Simulation summary

Crystal & Space group & Case & Method & Remark & Result & observed \\
\hline
SnGeS2 & #26 & sheet, 2 layers thick & HSE06@PBE & doubtful & electron affinity χ 2.9 eV & - \\
ZnMg3O4 & #123 & - & PBE+D3(BJ) & - & calculated direct band gap 3.306 eV & - \\
MoSSe & - & sheet & HSE06@PBE & - & electron affinity χ 3.7 eV & - \\
rock-salt strontium sulfide & - & - & GGA-PBE & - & mean high-frequency relative permittivity 4.651; long-wavelength refractive index n_∞ averaged over polarisation directions 2.157; refractive index difference n_e − n_o 0.000 & electronic permittivity = 4.4 (rock-salt), refractive index = 2.107 (at 589 nm, 298 K) \\
antiperovskite SnSr3O & - & Bi_Sn center, site fraction 1/7 & GGA-PBEsol & - & energy of substitution -0.1 eV & - \\
SnTiZrSe6 & - & V_Se[0] center (next to 2 Ti and 1 Zr) in a sheet, cell size N_atoms = 27 & GGA-PBEsol & - & E_vac − E_F 5.2 eV & - \\
MoGeSi & #107 & - & MACE-MPA-0 (machine-learned potential) & without LO-TO splitting & ω_max(Γ) 317 cm^-1 & - \\
orthorhombic magnesium silicon nitride & #33 & S_N center (site 1 of 2), site fraction 1/16 & GGA-PBEsol & - & lattice parameter along the a axis 5.404 Å; b 6.521 Å; lattice parameter c 5.059 Å; mean distance between the dopant and its 2 nearest neighbours 2.236 Å; relative change in volume per atom 4.561 % & - \\
TaMoS2Se2 & #156 & As_S center (next to 3 Ta), site fraction 1/8 & GGA-PBE & doubtful: it includes the strain energy of another functional's geometry & energy of substitution 2.2 eV & - \\
MgCaAsBr & #25 & V_Mg[0] center, cell size N_atoms = 32 & DFT-LDA & - & net spin magnetisation per cell 1.998 μ_B; maximum atom-resolved spin moment 0.695 μ_B & - \\
CrAsBr & #160 & - & GGA-PBEsol & - & E_form -0.2 eV per atom & - \\
ScTaPt2Ga2 & Pmc21 & neutral Ga-on-Sc antisite, 24-atom cell, from the pure elements & GGA-PBEsol & - & E_form 2.5 eV & - \\
Al4Te2SeS & #156 & - & PBE+D3(BJ) & - & lattice parameter along the a axis 3.860 Å; lattice parameter c 16.46 Å & - \\
Al4PAs3 & #6 & - & GGA-PBEsol & - & ε_s 11 & - \\
indium & - & (0001) film, around 14 angstroms thick, outermost indium swapped out for aluminum & GGA-PBE & - & mean density of states in a window of roughly ±0.2 eV centred on E_F 0.550 states/eV per atom & - \\
zinc oxide & #216 & - & MACE-MPA-0 (machine-learned potential) & - & E_form -1.6 eV per atom & ZnO (zincite, P63mc): formation enthalpy = -348.28 kJ/mol (298 K) \\
CuPt-ordered GaInP2 & - & (11-20)-oriented surface, slab thickness = 8.0 Å & r2SCAN meta-GGA & - & surface energy 0.7 J m⁻² & - \\
nickel germanide & #166 & (11-20)-oriented surface, slab thickness = 7.0 Å & GGA-PBEsol & - & E_vac − E_F 4.7 eV & - \\
HgCd3Te4 & #215 & - & PBE+D3(BJ) & - & cell volume per atom 34 Å^3/atom & - \\
Si2GeN4 & #11 & (010)-oriented surface, slab thickness = 7.4 Å & revPBE & doubtful: it includes the strain energy of another functional's geometry & surface energy 2.2 J m⁻² & - \\
L10 NiCu & #123 & (110)-oriented surface, slab thickness = 12.2 Å & PET-OMat-S (machine-learned potential) & - & surface energy 2.0 J m⁻² & - \\
Ti2Zr2HfN5 & #139 & (110)-oriented surface, slab thickness = 4.5 Å & PET-MAD-S 1.6 (machine-learned potential) & - & surface energy 1.5 J m⁻² & - \\
CaSrSi4 & #13 & - & r2SCAN meta-GGA & - & E_form -0.4 eV per atom & - \\
Nb2Ti3N5 & #71 & (001)-oriented surface, slab thickness = 15.2 Å & GGA-PBEsol & - & mean density of states in a window of roughly ±0.2 eV centred on E_F 0.481 states/eV per atom & - \\